Computed values

| Compound | System | Method | Remark | Result |
|---|---|---|---|---|
| monoclinic HfO$_2$ | N at the O position ($\mathrm{N_{O}}$), at the O site with 3 Hf neighbors (average distance 2.08 Å), spin moment 0 μB in the +3 charge state and 1 μB in the +2 charge state, with the +3 charge state in a metastable structure | DD-r²SCAN | one charge is never the lowest (negative U); a lower electronic state was found; such values missed their lab check | 0 K emission peak width (FWHM) for capture of a CBM electron by the +3 charge state 0.61 eV |
| gas-phase reaction BiH2(nPr) → BiH + C3H8 | - | CCSD(T)//PBE0-D3(BJ) | not checked against measurements; spin-orbit coupling is treated only roughly | ΔH$_{rxn}$ at 298 K -21.7 kJ mol⁻¹ |
| Hf(Zr) substitutional point defect at the 180° domain wall with (100) wall plane in FE orthorhombic Pca2_1 Hf$_{0.5}$Zr$_{0.5}$O$_2$ | wall preserving the tetragonal pattern and polar-layer registry, alternating cation layers stacked along c, defect of charge 0 at (0.5, 0, 0.5) in the nonpolar parent cell, one per 51 Å² of wall | PBEsol on r²SCAN+rVV10 geometries | not checked against measurements; the fixed cell favours places midway through a step | defect-to-DW binding energy (positive means attraction) 0.002 eV |
| adsorbate-free (111) surface of CoSi$_2$ whose outermost trilayer is Si-Co-Si | reaction Hf(NMe2)4 → C8H23HfN4* + H* (by C-H scission; Hf(NMe2)4 = tetrakis(dimethylamido)hafnium), lateral cell area: 1.10 nm² | RPBE//r²SCAN+rVV10 | not checked against measurements | reaction energy to the adsorbed products, relative to the separated reactants 0.89 eV |
| In-Zn-O in the amorphous phase (In:Zn at. ratio 1:5) | O atom (bonded to 2 In and 2 Zn; 2.99 Å from the defect) at an O vacancy holding one H (charge -1; as H on metal; the missing O was bonded to 3 In; nearest metals In at 2.1 Å, In at 2.1 Å, In at 2.3 Å, In at 3.5 Å and Zn at 3.5 Å) | r2SCAN meta-GGA | such values missed their lab check; a learned potential made the glass; it may ionize in a larger cell; metals trap two of the electrons, and in HSE06 such forms are almost never as stable as charge +1 | ¹⁷O quadrupole coupling constant (C_Q) 0.83 MHz; electric field gradient asymmetry parameter 0.75 |
| decomposition of adsorbed CHCHO to adsorbed HCO and adsorbed CH on the Mo(321) surface | - | optB88-vdW//rev-vdW-DF2 | not checked against measurements | reaction energy at infinite separation of the adsorbed species -0.02 eV |
| GaP | Sb at the Ga position ($\mathrm{Sb_{Ga}}$), defect charge +2, carrier-phonon scattering not included | HSE06 (partly with r²SCAN force constants) + T-matrix and Boltzmann transport | the same calculation in r2SCAN missed its lab check on dopants that give free carriers; the defect's scattering is probably a little low | threshold defect concentration (10% decrease in lattice thermal conductivity κ$_{lat}$, 300 K) 1e+19 cm⁻³; threshold defect concentration (50% decrease in lattice thermal conductivity κ$_{lat}$, 300 K) 1.4e+20 cm⁻³ |
| gadolinium-doped wurtzite Ga$_{0.75}$Sc$_{0.25}$N (4.17% of cation sites) | relaxed lattice parameters and positions (zero stress), one Ga$_{34}$Sc$_{12}$Gd$_2$N$_{48}$ SQS, no configurational averaging | r2SCAN meta-GGA | not checked against measurements | thickness coupling coefficient kt² 7.9 % |